When Bi3RuLa6Se2 in C2/m is calculated with r2SCAN+rVV10, the formation energy from the elements is -1.38 eV atom⁻¹.